Simulation summary

* Rb2CdO2 in I4/mmm, #139: MACE-MPA-0 (machine-learned potential) lowest optical phonon frequency at Γ (imaginary shown as negative) 62.78 cm-1
* Cu2CdSiSTe2Se in Cm: HSE volume per atom 24.5 A^3/atom
* BaCu2Te2 in I4/mmm: PET-OMat-S+D3(BJ) (machine-learned potential) formation energy from the elements -0.65 eV atom⁻¹
* La2S2HF in P-6m2, #187: r²SCAN volume per atom 19.0 A^3/atom